WV2CrN4 (space group P3m1) (P3m1 atomic arrangement with 9% mixed pairs) was studied in RPA@r2SCAN, where its relative energy vs. the P-6m2 ordering with 18% heteroatomic pairs equals 8.716 meV/atom.